Simulation summary

| Crystal | Space group | Method | Result |
|---|---|---|---|
| hexagonal TaNiRh | P6_3/mmc | r2SCAN | worst-axis ρ_0λ 35.3 ×10⁻¹⁶ Ω m² |
| Ba3Y2MoO9 | Immm | HSE06 | computed band gap 2.76 eV |
| Sc6Cu2Al | Immm | r2SCAN | saturation magnetic polarisation J_s 0.029 T; Fermi-level spin polarization -5 % |
| rhombohedral LiSrTeBr | R-3m | r²SCAN+rVV10 | electron band mass 0.54 m_e |
| CaAuIn4 | Cmcm | r2SCAN | free-carrier plasma frequency 4.52 eV; RMS Fermi velocity 8.50 ×10⁵ m/s; product of resistivity and mean free path 22.3 ×10⁻¹⁶ Ω m²; lowest plasma frequency ω_p 4.18 eV; ω_p,max 5.08 eV; best-axis ρλ 18.8 ×10⁻¹⁶ Ω m² |
| monoclinic K2In2RuO6 | C2/m | r2SCAN | formation energy relative to the convex hull 32 meV per atom; E_coh 4.34 eV/atom; density ρ 5.07 g/cm³ |
| orthorhombic Mg2Ir2Al | Immm | r2SCAN | CIELAB lightness L* 79; CIELAB a* 0.00; CIELAB b* 4; C* 4 |
| cubic MnIr7 | Fm-3m | r2SCAN | average Bader volume per Mn atom 8.9 Å³; average Bader volume per Ir atom 14.8 Å³ |